DFT results

At the DFT (PBEsol) level, InAl2P2Sb in P3m1 shows a Debye temperature (elastic) of 293.4 K. According to r2SCAN meta-GGA, TaMoC2 in P2 has a Debye temperature (elastic) of 593.9 K.